formula, method, remark, substitutional Al energy relative to the most stable Al site there [eV], relative stability of the Al_Cu–V_Cu pair (energy above the most stable Al state there) [eV], ΔE of the Al interstitial or interstitialcy vs. the most stable Al configuration there [eV]
diffusion of Al along the Σ9 (221)[1-10] symmetric tilt grain boundary of fcc Cu, r²SCAN, this method missed its lab check, 0.00, 0.51, 0.95